Calculated properties

rhombohedral NaBi$_{2}$OsO$_{6}$ in R3 by r2SCAN -> Os-site μ$_{spin}$ magnitude (incl. SOC) 1.24 μ_B
GdYC2I2 in Cm by r2SCAN+rVV10 -> Gd-site μ$_{spin}$ magnitude (incl. SOC) 6.90 μ_B
orthorhombic UGeH in Cmcm by r2SCAN -> U-site μ$_{spin}$ magnitude (incl. SOC) 1.95 μ_B, net spin magnetic moment including spin–orbit interaction 2.78 μB per formula unit
Pu(HSO4)2(SO4) in P-1 by r2SCAN+U -> Pu-site μ$_{spin}$ magnitude (incl. SOC) 3.47 μ_B, net spin magnetic moment including spin–orbit interaction 3.85 μB per formula unit
monoclinic Rb$_{2}$TaCl$_{4}$F$_{2}$ in C2/m by r2SCAN+rVV10 -> Ta-site μ$_{spin}$ magnitude (incl. SOC) 0.33 μ_B
SrFeIrO5 in P-1 by r2SCAN+U -> Fe-site μ$_{spin}$ magnitude (incl. SOC) 3.65 μ_B, Ir-site μ$_{spin}$ magnitude (incl. SOC) 0.61 μ_B
skutterudite CeOs$_{4}$As$_{12}$ by r2SCAN -> Ce-site μ$_{spin}$ magnitude (incl. SOC) 0.61 μ_B
monoclinic FeCuSb$_{4}$ in P2/m by r2SCAN -> Fe-site μ$_{spin}$ magnitude (incl. SOC) 1.95 μ_B